When Zr3TiNb2Ge4 (Amm2) is calculated with DFT (PBEsol), the volume is 17.5 Å³/atom.
We ran DFT (PBEsol) on PtCo$_{3}$Ni (R3m) (-0.75% uniaxial strain parallel to [010]) and found that its lattice constant c is 30.57 Å, its density is 12.31 g/cm³, its mean distance to the nearest neighbour is 2.454 Å, its shortest distance from Ni to its first shell of neighbours is 2.433 Å, its longest distance from Ni to its first shell of neighbours is 2.651 Å and its mean transverse strain is 0.207 %.